First-principles data

r2SCAN gives Ge₂Si₇C (112̄0) (space group R3m) (7.5 Å film) a work function φ of 4.66 eV.
HSEsol predicts that PtAu₅Zn₂ (space group R3̄m) (far pair) has a DOS within ~0.4 eV of EF of 0.288 states/eV per atom.
PBEsol gives the (100) surface of Sc2S2Se (space group Immm) (3.7 Å film) an E_surf of 0.80 J/m2.
HISS+SOC gives LiBaGaP₂ (1 0 0) (space group C2/m) (10.8 Å film) a calculated energy band gap of 1.47 eV.
PBEsol gives Ra₂MgF₆ (space group I4/mmm) a V/N of 15.5 Å3/atom.
BEEF-vdW gives KScRu₂O₆ (1 0 0) (space group Imm2) (11.3 Å film) a work function φ of 5.34 eV.
PET-OMAD-S (machine-learned potential) gives In substituting for Sn (site 2 of 2) in ZrNbSn2S8 (space group Pm) (1 in 8) (remark: doubtful: it includes the strain energy of another functional's geometry) an energy of substitution of 0.11 eV.
PBEsol predicts that ZrNbNiSi₂ (0 0 1) (space group C2/m) (8.2 Å film) has a DOS within ~0.2 eV of EF of 0.562 states/eV per atom.